First-principles data

Compound  Space group  System  Theory  Remark  Result
SrIn2P2  R-3m  Zn substituting for In, 1 in 14  GGA-PBEsol  doubtful  substitution energy 0.30 eV
CoNi2InSb  P-6m2  neutral Ni-on-Sb antisite, 30-atom cell  r²SCAN  -  mean outward NN displacement Δr around the defect -0.065 Å; largest displacement of a host atom 0.141 Å
Ti-Mn-Pd compound Ti3MnPd4  P4/mmm  -  r²SCAN  -  elastic stiffness c33 204.5 GPa; elastic stiffness c44 68.54 GPa; Poisson's ratio (Hill) 0.363; vL (polycrystal) 5.279 km s⁻¹; vt (polycrystal) 2.447 km s⁻¹; ΘD (elastic) 334.8 K
Ag2SiSTe2  Cmc2_1  -  HSE  -  theoretical energy gap 1.38 eV